DFT results

DFT-PBEsol gives the (111) surface plane of L12 NbCo3 (slab thickness = 8.3 Å) a density of states within about 0.2 eV of the Fermi energy of 1.610 states/eV per atom.
MACE-MPA-0 (machine-learned potential) predicts that YSiGeTaO8 (I-4m2) has a single-crystal elastic constant C44 of 52.47 GPa, a maximum zone-centre phonon frequency ω_max of the modelled cell of 859.9 cm^-1, a mixing energy relative to YSi2TaO8 and YGe2TaO8 in the I-4m2 structure of 6.639 meV per atom, a polycrystalline Poisson's ratio ν (Hill average) of 0.328, a polycrystalline P-wave velocity of 6.857 km/s and a shear sound speed (polycrystalline) of 3.473 km/s.
DFT (LDA) gives an atomically thin sheet of In6Ga2Se3S5 (remark: doubtful) an ionisation energy of 6.44 eV.
DFT-PBEsol gives a sheet of Bi4Sb2Te4S5 an ionisation energy of 5.42 eV.
HSE06@PBE predicts that the (001) surface of orthorhombic-I HfO2 (Pbca) (5.0 Å film) has an ionisation energy of 8.51 eV.
MS2 predicts that a sheet of TaMoS2Se2 (Cm) (1 layer) has a calculated VBM–CBM gap of 0.00 eV.
GLLB-SC predicts that In2AlAs3 (I-4m2) has a calculated VBM–CBM gap of 0.96 eV.
DFT (LDA) predicts that the (100) surface plane of TiAl (titanium aluminide) (No. 129) (slab thickness = 7.0 Å) (remark: doubtful: it includes the strain energy of another functional's geometry) has a surface energy γ of 1.82 J/m2.
DFT (LDA) gives a neutral Mo vacancy (next to 6 S) in MoSTe (P-3m1) (36-atom cell) (remark: doubtful) a total magnetization of the cell of 0.299 μ_B and a maximum atom-resolved spin moment of 0.040 μ_B.
AM05 gives neutral V(Cl) in Ca3AsCl3 (No. 221) (28-atom host supercell, chemical potentials taken from the elemental phases) (remark: doubtful: it includes the strain energy of another functional's geometry) an E_f of 4.36 eV.
mBJ gives P(Se) in HfSe2 (hafnium diselenide) (No. 164) (5.56% P doping, -3% biaxial strain in the (0001) plane) a calculated width of the largest electronic gap close to EF of 0.386 eV and a calculated energy of the lowest unoccupied state relative to the highest occupied state of 0.000 eV. Measurements on undoped HfSe2 (CdI2 type, P-3m1) find a band gap of 1.13 eV (indirect, optical absorption).
optB88-vdW gives neutral O(i) in In5Sn (No. 155) ((0001)-oriented, in-plane biaxial strain of +2%, supercell size 24 atoms) a density of states within about 0.4 eV of the Fermi energy of 0.464 states/eV per atom.
MACE-MPA-0+D3(BJ) (machine-learned potential) gives Sn(Al) (site 2 of 2) in InGaAl2N4 (No. 82) (site fraction 1/8) an energy of substitution of 3.25 eV.
DFT-PBEsol gives the (110) surface plane of zinc-blende hafnium monocarbide (slab thickness = 5.3 Å) a surface energy γ of 2.17 J/m2. Measurements on HfC (phase not stated) find a mean surface energy of 1.825 J/m² (1773 K, multiphase equilibrium).
rev-vdW-DF2 gives MnNi2Cl6 (No. 12) a ΔHf of -0.89 eV/atom.
DFT-PBE gives an atomically thin sheet of ordered Zr0.5Ti0.5Te2 a workfunction of 4.92 eV.
rev-vdW-DF2 gives the (111) surface of cubic SrF2 (Fm-3m) (10.1 Å film) an ionisation energy of 7.85 eV. Experimentally, SrF2 (Fm-3m) has an ionisation energy of 10.96 eV (printed as work function, counted from valence band top).
HSE06@PBE predicts that the (010) surface plane of Ge3SSeTe (No. 8) (slab thickness = 8.0 Å) has a calculated direct gap Eg,dir of 1.368 eV.
DFT (r2SCAN) gives P(N) (site 3 of 4) in Hf8N5 (No. 115) (site fraction 1/10) a unit-cell parameter a of 4.563 Å, a c-axis length of 9.179 Å, a mean dopant–neighbour distance over the 6 closest atoms of 2.399 Å and a volumetric strain based on volume per atom of 3.917 %.
PET-OMat-S (machine-learned potential) predicts that the (100) surface plane of ThPd2Si2 (No. 139) (slab thickness = 10.4 Å) has a surface energy γ of 1.47 J/m2.
DFT-PBEsol gives the (11-20) surface plane of wurtzite magnesium telluride (No. 186) (slab thickness = 9.1 Å) an ionisation energy of 5.95 eV.
DFT (r2SCAN) gives neutral V(Ba) in cubic perovskite BaMoO3 (No. 221) (40-atom host supercell, chemical potentials taken from the elemental phases) (remark: doubtful: the cell's symmetry or starting geometry may have kept it from a lower structure) an E_f of 4.04 eV.
r2SCAN+rVV10 predicts that La2PtAu (No. 38) has a density of states within about 0.4 eV of the Fermi energy of 0.742 states/eV per atom.
DFT-PBEsol predicts that Nb6BiSb (No. 200) has a density of states within about 0.4 eV of the Fermi energy of 0.696 states/eV per atom, an arithmetic mean of the Voigt and Reuss shear moduli of 80.20 GPa, an aggregate Young's modulus Y (VRH) of 209.6 GPa, a maximum zone-centre phonon frequency ω_max of the modelled cell of 236.6 cm^-1, a mixing energy relative to Nb3Sb and Nb3Bi in the Pm-3n structure of 3.007 meV per atom and a polycrystalline Poisson's ratio ν (Hill average) of 0.306.
PET-OMat-S (machine-learned potential) gives Hf3CN2 (No. 164) a lowest Γ-point phonon frequency excluding acoustic modes (imaginary reported as negative) of 94.45 cm^-1.
DFT-PBEsol predicts that the (001) surface of K2PdF4 (I4/mmm) (19.2 Å film) (remark: doubtful) has a density of states within about 0.2 eV of the Fermi energy of 0.234 states/eV per atom.
PBE0@PBE predicts that Cd(Ga) in a sheet of GaS (gallium(II) sulfide) (site fraction 1/18) (remark: doubtful) has an ionisation energy of 6.97 eV.
DFT-PBEsol gives a neutral O vacancy in Hf2CO (R-3m) (28-atom cell) an average outward breathing displacement of the defect's nearest neighbours of -0.011 Å and a maximum host-atom displacement of 0.055 Å.
LAK predicts that In(Si) in ordered Ge0.5Si0.5O2 (No. 14) (In doping level: 25%) has a calculated width of the largest electronic gap close to EF of 3.397 eV and a calculated energy of the lowest unoccupied state relative to the highest occupied state of 0.000 eV.
DFT (r2SCAN) gives the (010) surface of SrSO3 (P21/m) (15.7 Å film) an ionisation energy of 5.99 eV.
optB88-vdW gives the (110) surface of cubic K3Sb (Fm-3m) (11.6 Å film) (remark: doubtful: the cells may differ in a second way, such as a distortion that only some of them made, so their differences needn't come from the stated change) a calculated direct gap Eg,dir of 0.683 eV. When K3Sb (cubic, Fm-3m) is measured, the band gap is 1.4 eV (p-type photocathode).
rev-vdW-DF2 gives an atomically thin sheet of FeNiCl4 (No. 12) (N = 2 layers) a maximum atom-resolved spin moment of 3.544 μ_B.